First-principles data

According to WC, Ru3Zr2Hf [P-3m1] has a near-Fermi-level density of states (DOS, window half-width ≈ 0.4 eV) of 0.344 states/eV per atom.
According to DFT (PBEsol), the point defect Ta_Ni in L12 FeNi3 (substituted fraction x = 1/24) has a near-Fermi-level density of states (DOS, window half-width ≈ 0.4 eV) of 0.915 states/eV per atom, a degree of spin polarisation around EF of -54.86 % and a maximum site-projected spin moment of 2.858 Bohr magnetons.
At the HSE06 hybrid DFT level, LaY6LuSi8 [Cm] shows a near-Fermi-level density of states (DOS, window half-width ≈ 0.4 eV) of 0.494 states/eV per atom and a mixing enthalpy with respect to Cm LaY3Si4 and Cm Y3LuSi4 of -4.099 meV per atom.
At the r2SCAN+rVV10 level, the neutral point defect Cu_Pd in Cu3NiPd4 [P4/mmm] (32 atoms/cell) shows a near-Fermi-level density of states (DOS, window half-width ≈ 0.4 eV) of 0.545 states/eV per atom, a degree of spin polarisation around EF of -34.51 %, a total spin magnetic moment of the cell of 5.96 Bohr magnetons and a maximum site-projected spin moment of 1.168 Bohr magnetons.